Simulation summary

- amorphous SiO2 surface with an OH density of 4.1 nm⁻², reaction Mo(cht)(CO)3 → Mo(cht)(CO)2* + CO (Mo(cht)(CO)3 = tricarbonyl(cycloheptatriene)molybdenum) at a full inhibitor layer of trimethoxy(propyl)silane (bound by Si(nPr)(OMe)3 + H* → SiC5H13O2* + CH4O; 2.8 per nm²), at a gas pressure of 10 Pa, in a 1.45 nm² simulation cell: transition-state theory on rev-vdW-DF2//r²SCAN+rVV10 (remark: not checked against measurements; a structure isn't fully relaxed; from a constrained structure, not a true saddle; one patch of a glass that a learned potential made; the slab has a lower form; with estimated vibrations) common logarithm of the forward reaction rate coefficient (per second, from the adsorbed state) at 250 °C -35.9